PBEsol run on tetragonal Fe-Pt-Cu compound FePt₆Cu in P4/mmm, substitutional Ru on the Fe site (Ru_Fe), sublattice concentration 1/4 finished: density of states within about 0.4 eV of the Fermi energy = 0.957 states/eV per atom, spin polarization around the Fermi energy = -6.96 %, total spin magnetic moment of the cell = 12.51 μ_B, largest local spin magnetic moment μ_spin = 3.259 μ_B
LDA run on L12 Pt3Sn in Pm-3m finished: density of states within about 0.4 eV of the Fermi energy = 0.345 states/eV per atom
vdW-DF2 run on cubic Cu₃SbS₄ in P-43m, substitutional Pt on the Cu site (Pt_Cu), sublattice concentration 1/12 finished: density of states within about 0.4 eV of the Fermi energy = 0.398 states/eV per atom
r2SCAN run on CaNi4O8 in R-3m, Si substituting for Ni (site 2 of 2), 1 in 8 finished: density of states within about 0.4 eV of the Fermi energy = 0.277 states/eV per atom, spin polarization around the Fermi energy = 12.69 %, total spin magnetic moment of the cell = 3.707 μ_B, largest local spin magnetic moment μ_spin = 1.675 μ_B
PBEsol run on cubic yttrium vanadium oxide Y₂V₂O₇ in Fd-3m, substitutional Hf on the vanadium site (Hf_V), sublattice concentration 1/8 finished: density of states within about 0.4 eV of the Fermi energy = 0.368 states/eV per atom, spin polarization around the Fermi energy = 96.97 %, total spin magnetic moment of the cell = 7 μ_B, largest local spin magnetic moment μ_spin = 1.028 μ_B
PBEsol run on tetragonal palladium nickel germanide PdNiGe in P4/nmm finished: density of states within about 0.4 eV of the Fermi energy = 0.225 states/eV per atom
r2SCAN run on tetragonal Hf-Mn-Rh compound Hf₂MnRh in P4/mmm, neutral Mn antisite on the Rh site (Mn_Rh), calculated in a cell of 32 atoms finished: density of states within about 0.4 eV of the Fermi energy = 0.567 states/eV per atom
MS-PBEl run on trigonal NbMoSi₂C₄ in P3m1, substitutional Ta on the Mo site (Ta_Mo), sublattice concentration 1/4 finished: density of states within about 0.4 eV of the Fermi energy = 0.385 states/eV per atom
r2SCAN run on MgVGaO4 in Imma, neutral O interstitial, 28-atom cell finished: density of states within about 0.4 eV of the Fermi energy = 0.107 states/eV per atom, spin polarization around the Fermi energy = 99.26 %, total spin magnetic moment of the cell = 6 μ_B, largest local spin magnetic moment μ_spin = 1.645 μ_B
PBEsol run on lacunar spinel V₄GaSe₈ in F-43m, substitutional Fe on the vanadium site (Fe_V), 25% Fe substitution finished: density of states within about 0.4 eV of the Fermi energy = 0.473 states/eV per atom, spin polarization around the Fermi energy = -16.21 %, total spin magnetic moment of the cell = 3.507 μ_B, largest local spin magnetic moment μ_spin = 1.082 μ_B
HSE12s run on orthorhombic Ta-Ru-Pt compound Ta₅Ru₆Pt in Immm finished: density of states within about 0.4 eV of the Fermi energy = 0.371 states/eV per atom
WC run on orthorhombic tungsten titanium vanadium oxide W₂TiVO₈ in Pmm2, neutral O-site vacancy (v_O) (next to 1 V and 2 W), calculated in a cell of 24 atoms finished: density of states within about 0.4 eV of the Fermi energy = 0.495 states/eV per atom, spin polarization around the Fermi energy = 27.46 %, total spin magnetic moment of the cell = 4.951 μ_B, largest local spin magnetic moment μ_spin = 1.513 μ_B
OFR2 run on rhombohedral gold bismuth arsenide AuBi₂As in R3m, substitutional Sn on the Bi site (Sn_Bi) (site 1 of 2), 7.14% Sn substitution finished: density of states within about 0.4 eV of the Fermi energy = 0.446 states/eV per atom
MS2 run on rhombohedral cobalt gold silicide Co₂AuSi₄ in R-3m finished: density of states within about 0.4 eV of the Fermi energy = 0.386 states/eV per atom
HSE06 run on tetragonal Y-Zr-Ga compound YZr₂Ga₉ in P4/mmm, neutral Ga-site vacancy (V_Ga) (site 3 of 4), calculated in a cell of 24 atoms finished: density of states within about 0.4 eV of the Fermi energy = 0.299 states/eV per atom
PBEsol run on rhombohedral ordered Hf₀.₇₅Zr₀.₂₅Co in R-3m, neutral Hf-site vacancy (V_Hf) (site 2 of 2), calculated in a cell of 32 atoms finished: density of states within about 0.4 eV of the Fermi energy = 0.869 states/eV per atom, spin polarization around the Fermi energy = -0.82 %, total spin magnetic moment of the cell = 5.8 μ_B, largest local spin magnetic moment μ_spin = 0.756 μ_B